Calculated properties

Task: estimate the SOGGA11 result for LuAlCO in R-3m.
Answer: volume 13 Å³/atom

Q: What does HISS give for V2CdCl6 in C2/m (remark: not the ground state)?
A: The largest spin moment on one atom is 2.671 μB.